Calculated properties

LAK on r2SCAN geometries run on melt-quenched amorphous InGaZnO4 (quench rate 270 K/ps), O atom (of a hydroxyl; neighbours Zn at 1.96 Å (which has 4 O), Zn at 1.99 Å (4 O), Zn at 2.16 Å (5 O); H at 0.990 Å; 0.99 Å from the defect) at an O vacancy holding two H (charge +2; as one H on metal and a hydroxyl; the missing O was bonded to 2 Ga and 1 Zn; nearest metals Ga at 1.8 Å, Zn at 1.9 Å, Ga at 2.4 Å, In at 2.8 Å and Zn at 3.6 Å) (remark: such values missed their lab check; a learned potential made the glass; includes a lasting rearrangement of the glass) finished: ¹⁷O quadrupole coupling C_Q (eQV_zz/h) = -4.79 MHz, electric-field-gradient (EFG) asymmetry η = 0.34